DFT results

| Formula | Symmetry | System | Functional | Remark | Result |
|---|---|---|---|---|---|
| RbLiMgS₂ | I-4m2, tetragonal | - | HSE06 | - | calculated band gap Eg 4.27 eV |
| GeIn₄STe₆ | P-3m1, trigonal | in the unit cell of GeSc₄STe₆ | r2SCAN+rVV10 | - | lowest ω_opt(Γ) (< 0 if imaginary) -109.9 cm^-1 |
| NbTe₂Br₂ | P-1, triclinic | +4.5% (001) biaxial strain | HSE06+D3(BJ) | - | calculated band gap Eg 1.12 eV |
| CdSnPAs | I2₁2₁2₁, orthorhombic | -1% (100) biaxial strain | PET-OMAD-S (machine-learned potential) | - | E(ε) − E(0) 1.246 meV/atom; avg. in-plane stress (+ = tension) -0.764 GPa |
| Nb6Cu3Ag | Amm2 | -0.75% biaxial strain in the (010) plane | PET-OMat-S (machine-learned potential) | - | atomic volume 16.4 Å^3/atom |
| In₃BSb₄ | I-42m, tetragonal | - | r2SCAN | - | lowest ω_opt(Γ) (< 0 if imaginary) 47.51 cm^-1 |
| CaPr2S3 | P-3m1 | on the lattice of CaLu2S3 | HSE03 | - | calculated band gap Eg 0.00 eV |
| monoclinic Cu₂SiS₃ | Cc, monoclinic | +3.6% [001] uniaxial strain | r2SCAN | doubtful | static dielectric constant ε0 10.4 |